Computed values

monoclinic SrBi₂O₄(100) on top of zircon-type ZrSiO₄(100)
functional: r2SCAN+rVV10
work of separation: 0.51 J/m²
shortest distance across: 2.07 Å
interface dipole: -2.25 eV

Pb(111)/MgTiO₃(0001) (ilmenite type)
functional: r2SCAN+rVV10
remark: this method failed a lab check: a work of adhesion's change between two substrates
work of separation: 0.59 J/m²
work of adhesion (at most twice the metal's surface energy): 0.59 J/m²
contact angle: 75 degrees

rhombohedral Al₄C₃(0001) on top of monoclinic ScAl₃N₄(010) [wurtzite (11-20)]
functional: r2SCAN+rVV10
work of separation: 1.51 J/m²
shortest distance across: 1.90 Å
interface dipole: -0.11 eV

hexagonal Zr₃Al₃C₅(0001) on top of orthorhombic Ge₂ON₂(100)
functional: r2SCAN+rVV10
remark: this method failed a lab check: work of separation
work of separation: 3.56 J/m²